Formula; Space group; Case; Method; Remark; Result
Au2O; Pn-3m; -; r2SCAN; -; "crystallographic density Dx 12.86 g/cm^3; atomization energy per atom 3.14 eV atom⁻¹"
AlZr4N2; Cmcm; -; r2SCAN; -; "modulus of rigidity 100 GPa; elastic modulus (E) 250 GPa"
Rh3NdSb2 (201) surface; C2/m; -; r2SCAN; -; surface formation energy 1.4 J m-2
zinc blende GaP; -; -; r2SCAN; -; "ionisation energy of a hydrogen-like donor 37.8 meV; orbit radius of a donor electron in the hydrogenic model 16.4 Å; static relative permittivity εr screening a point charge 11.4"
Zr3Ru4In; R-3m; (11-20) surface; r2SCAN; on (11−20), with the saddle 0.51 eV below the gas; r2SCAN activation energy for H2O dissociation from the gas phase 0.00 eV
Al2CoHf; Cmcm; -; r2SCAN; -; "RMS Fermi velocity vF,rms 4.47 10⁵ m/s; plasma energy along the a direction 4.77 eV; b-axis plasma energy ħω_p 3.93 eV; Drude plasma frequency for E ∥ c 2.77 eV"
RuGe2; Cmce; -; r2SCAN; -; bulk modulus 147 GPa
AlLiTe2; Pna2_1; -; HSE06; -; calculated band gap 3.1 eV